Crystal  Space group  System  Theory  Remark  Initial-state B 1s BE shift vs. pristine bulk (one atom at 2.3 Å from the defect center, lower-valued of 2 distinct environments there) [eV]  Initial-state B 1s core-level binding energy shift relative to the pristine crystal for an atom 2.3 Å from the defect center (higher value of 2 inequivalent site types at that distance) [eV]  B 1s initial-state CLS (binding-energy scale, perfect-crystal reference) of one atom at a distance of 2.8 Å from the defect centre [eV]  B 1s initial-state CLS (binding-energy scale, perfect-crystal reference) of one atom at a distance of 3.3 Å from the defect centre [eV]  Initial-state B 1s core-level shift (CLS, binding-energy scale) from the perfect lattice for one atom in the shell 3.4 Å from the defect center, ranked 3rd of the shell's 3 site classes by decreasing value [eV]  Initial-state B 1s BE shift vs. pristine bulk (2-atom average, 3.4 Å from defect center, 2nd highest value of 3 site types there) [eV]
h-BN  P63/mmc  Be on B's site next to Si on B's site, at the measured lattice, charge 0  r2SCAN  such values missed their lab check, which had only other elements  -0.49  -0.37  1.00  -0.63  -0.72  0.21